Simulation summary

At the HSE06 level, interstitial Ti in stibnite (antimony trisulfide) (remark: this charge state isn't settled) shows a distance from the Ti atom to its nearest neighbour, S (charge +4) of 2.27 Å, a distance from the Ti atom to its nearest neighbour, S (charge +3) of 2.33 Å and a distance from the Ti atom to its nearest neighbour, S (charge -3) of 2.27 Å.

At the DD-RSH-CAM level, substitutional Ti on the Zn site in zincblende zinc sulfide shows a distance from the Ti atom to its nearest neighbour, S (charge +2) of 2.27 Å, a displacement of the Ti atom from the lattice site (charge +2) of 0.05 Å, a distance from the Ti atom to its nearest neighbour, S (charge +1) of 2.35 Å, a displacement of the Ti atom from the lattice site (charge +1) of 0.05 Å, a distance from the Ti atom to its nearest neighbour, S (charge 0) of 2.42 Å and a displacement of the Ti atom from the lattice site (charge 0) of 0.03 Å.